First-principles data

WO3 (space group Pm-3m), Re substituting for W, 11.1% Re by LDA -> computed highest occupied to lowest unoccupied eigenvalue gap 0.000 eV
beta-GaSe (space group P63/mmc), Li substituting for Ga, 1 in 16 by HSE06+D3(BJ) (remark: doubtful: the step to a band edge, which was taken from another method's bands, may not hold here) -> computed highest occupied to lowest unoccupied eigenvalue gap 0.421 eV
zinc silicate (space group I-42d, no. 122), Nb on the Si site (Nb_{Si}), 1 in 4 by r²SCAN (remark: doubtful: a missing or small moment may come from starting with too little spin, or none) -> computed highest occupied to lowest unoccupied eigenvalue gap 0.000 eV
Cu2MnO6Te (space group R3, no. 146), neutral Mn-on-Cu antisite defect (Mn_{Cu}) (6-fold site), 40-atom cell by PBEsol -> computed highest occupied to lowest unoccupied eigenvalue gap 0.000 eV
Al2GaIn3P6 (space group Pm, no. 6), neutral P-on-Al antisite defect (P_{Al}) (site 1 of 2), 24-atom cell by PBEsol -> computed highest occupied to lowest unoccupied eigenvalue gap 0.000 eV
SSb2SeTe (space group P1, no. 1) by PBEsol+D3(BJ) -> computed highest occupied to lowest unoccupied eigenvalue gap 0.048 eV
tilasite (AsCaFMgO4), P on the O site (P_{O}) (3-fold site), 12.5% P by GW (G₀W₀@r²SCAN) -> computed highest occupied to lowest unoccupied eigenvalue gap 2.424 eV
S3SeSn2 (space group Cm, no. 8), As on the S site (As_{S}) (site 3 of 3), 16.7% As by LDA -> computed highest occupied to lowest unoccupied eigenvalue gap 0.000 eV
rutile GeO2 (space group P42/mnm), Ir substituting for Ge, 1 in 8 by HISS -> computed highest occupied to lowest unoccupied eigenvalue gap 2.679 eV, total spin moment per cell 1 Bohr magnetons, maximum local spin moment 0.619 Bohr magnetons
AlInLi2Se4 (space group I-42m, no. 121), neutral In vacancy defect (Vac_{In}), 40-atom cell by DD-RSH-CAM -> computed highest occupied to lowest unoccupied eigenvalue gap 1.660 eV, total spin moment per cell 1 Bohr magnetons, maximum local spin moment 0.283 Bohr magnetons
Al3GaSb4 (space group Pm, no. 6), Pb on the Ga site (Pb_{Ga}), 1 in 4 by mTASK -> computed highest occupied to lowest unoccupied eigenvalue gap 0.000 eV
CaCl6CsMn (space group C2, no. 5), I on the Cl site (I_{Cl}) (site 1 of 3), 1 in 18 by GW (G₀W₀@r²SCAN) -> computed highest occupied to lowest unoccupied eigenvalue gap 2.946 eV